First-principles data

1. inward diffusion of N at the Si-terminated hexagonal MoSi2(10-11) surface, the most weakly bound atom of an adsorbed layer of 5.6 N atoms/nm² (4 per cell), with the others left on the surface, from its most stable site on the surface to that up to 2.15 Å deep: rev-vdW-DF2 (remark: not checked against measurements; the layer reconstructs the surface, and other reconstructions may be lower; metastable, as a structure with another adatom moved lies lower; a whole plane shifted sideways, so it may depend on the slab's size; a lower route may have been missed; the saddle leads to a state with another adatom moved) overall activation energy (no ZPE) 1.45 eV, ZPE correction to E_a -0.01 eV, preexponential factor A at 300 °C 6.8e+12 s⁻¹
2. α-quartz silicon dioxide in P3_221, no. 154, Sn_Si–Na_i, charge 0, spin 1/2, about C1 symmetry, nucleus: O with 2 Si at 1.61 to 1.62 Å, 3.46 Å from the atom with the most spin: DD-PBE0 on HSE06 geometries ¹⁷O A_iso -14.3 MHz, uniaxial hyperfine constant b of the oxygen-17 nucleus (A∥ = a + 2b) -1.77 MHz, quadrupolar coupling constant χ of oxygen-17 -5.52 MHz, Voronoi atomic spin population ρ 0.034 electrons